According to r2SCAN+rVV10, the reaction Sr-O + NH3 → Sr-NH2 + H-O of one molecule with one Sr-O bond in amorphous SrTiO3 (at one 2.79 Å bond picked as typical, with the attacked Sr bonded to 8 O, and the leaving O to 3 Ti and 2 Sr at angles of 75°, 83°, 88° and 161° to the bond, with the molecule beside it, before it reacts) (remark: a learned potential made the glass; other bonds change too) has a Bader charge of the attacked Sr of 1.61 e, a Bader charge of the leaving O of -1.31 e, a Bader charge of the molecule's N of -1.44 e and a Bader charge of the transferred H of 0.41 e.